We ran MACE-MPA-0 (machine-learned potential) on Ga₆O₁₈Sc₅Y (space group P3) and found that its cell volume per atom is 11 Å3/atom.
We ran PET-OMAD-S (machine-learned potential) on CdS₃Zn₂ (space group R3m) and found that its cell volume per atom is 21 Å3/atom.